Within PBEsol+DMFT, TiCr2CdO6 (R3) is found to have a largest persistent d-electron local moment in the paramagnet of 2.904 μB and a largest instantaneous d-shell magnetic moment of 3.049 μB.

Fe3LaSr2O9 (P-3m1) (biaxially strained by -0.5% in the (0001) plane) was studied in PBEsol+DMFT, where its largest persistent d-electron local moment in the paramagnet equals 3.985 μB and its largest instantaneous d-shell magnetic moment equals 4.111 μB.

Within PBEsol+DMFT, Rh2Pd3 (R-3m) is found to have a largest persistent d-electron local moment in the paramagnet of 0.204 μB, a largest instantaneous d-shell magnetic moment of 1.352 μB and a ratio of the quasiparticle effective mass to the band mass of 1.235.

Within PBEsol+DMFT, TaMnRh2 (P4/mmm) is found to have a largest persistent d-electron local moment in the paramagnet of 3.738 μB and a largest instantaneous d-shell magnetic moment of 3.876 μB.

RhCoMnHf (F-43m) was studied in PBEsol+DMFT, where its largest persistent d-electron local moment in the paramagnet equals 3.835 μB and its largest instantaneous d-shell magnetic moment equals 3.948 μB.

Within PBEsol+DMFT, Pt3Fe (I4/mmm) (remark: not the ground state) is found to have a largest persistent d-electron local moment in the paramagnet of 2.751 μB and a largest instantaneous d-shell magnetic moment of 2.930 μB.

ThCr2Si2-type Pd2BaAs2 (under 4.5 GPa pressure) was studied in PBEsol+DMFT, where its largest persistent d-electron local moment in the paramagnet equals 0.024 μB, its largest instantaneous d-shell magnetic moment equals 0.702 μB and its ratio of the quasiparticle effective mass to the band mass equals 1.021.

Co4TaTi3 (P4/mmm) was studied in PBEsol+DMFT, where its largest persistent d-electron local moment in the paramagnet equals 0.327 μB, its largest instantaneous d-shell magnetic moment equals 1.624 μB and its ratio of the quasiparticle effective mass to the band mass equals 1.472.

Within PBEsol+DMFT, Mo2GaC (P-6m2) is found to have a largest persistent d-electron local moment in the paramagnet of 0.111 μB, a largest instantaneous d-shell magnetic moment of 1.752 μB and a ratio of the quasiparticle effective mass to the band mass of 1.129.

Fe3S4 (R-3m) (on the lattice of Bi3S4) was studied in PBEsol+DMFT, where its largest persistent d-electron local moment in the paramagnet equals 2.589 μB and its largest instantaneous d-shell magnetic moment equals 2.859 μB.

MoTa4HfSi4 (P4/m) was studied in PBEsol+DMFT, where its largest persistent d-electron local moment in the paramagnet equals 0.254 μB, its largest instantaneous d-shell magnetic moment equals 1.768 μB and its ratio of the quasiparticle effective mass to the band mass equals 1.072.

Within PBEsol+DMFT, MnP-type MoAs is found to have a largest persistent d-electron local moment in the paramagnet of 0.148 μB, a largest instantaneous d-shell magnetic moment of 1.762 μB and a ratio of the quasiparticle effective mass to the band mass of 1.143.

CoPdHf (I4mm) was studied in PBEsol+DMFT, where its largest persistent d-electron local moment in the paramagnet equals 0.909 μB, its largest instantaneous d-shell magnetic moment equals 1.569 μB and its ratio of the quasiparticle effective mass to the band mass equals 3.009.

TiZnN2 (I-42d) was studied in PBEsol+DMFT, where its largest persistent d-electron local moment in the paramagnet equals 0.000 μB and its largest instantaneous d-shell magnetic moment equals 1.335 μB.

In4CuCo2 (C2/m) (at the lattice parameters of Co2CuAl4) was studied in PBEsol+DMFT, where its largest persistent d-electron local moment in the paramagnet equals 0.320 μB, its largest instantaneous d-shell magnetic moment equals 1.349 μB and its ratio of the quasiparticle effective mass to the band mass equals 1.530.

CuCo3CaB (P6/mmm) (biaxially strained by -0.75% in the (0001) plane) was studied in PBEsol+DMFT, where its largest persistent d-electron local moment in the paramagnet equals 0.501 μB, its largest instantaneous d-shell magnetic moment equals 1.457 μB and its ratio of the quasiparticle effective mass to the band mass equals 1.924.